We ran HSE06 on r²SCAN geometries on an H atom (of a hydroxyl; nearest O at 0.997 and 1.60 Å; its O has Zn at 1.88 Å (which has 4 O), In at 2.20 Å (6 O)) at an O vacancy holding two H (charge +2; as one H on metal and a hydroxyl; the missing O was bonded to 1 In, 1 Ga and 2 Zn; nearest metals Ga at 1.9 Å, Zn at 2.1 Å, Zn at 2.5 Å, In at 2.6 Å and Ga at 3.5 Å) in amorphous InGaZnO4 (cooled at 3 K/ps) (remark: such values missed their lab check, which had only other elements; a learned potential made the glass; includes a lasting rearrangement of the glass) and found that its electric quadrupole coupling constant C_Q of the ²H nucleus is 0.197 MHz and its asymmetry ηQ of the quadrupole coupling tensor is 0.04.